Calculated properties

Within PBEsol on HSE06 geometries, Si on Y's site next to interstitial H in cubic Y2O3 (Ia-3) (charge +1, spin 1/2, on the Y site with 6 O at a mean 2.28 Å, about C1 symmetry, nucleus: Y with 6 O at 2.22 to 2.34 Å, 3.57 Å from the atom with the most spin) (remark: this charge is never the stable one; the isotropic part lacks core polarization) is found to have an isotropic ⁸⁹Y hyperfine coupling a of -9.92 MHz and an axial ⁸⁹Y hyperfine coupling b (A∥ = a + 2b) of -0.69 MHz.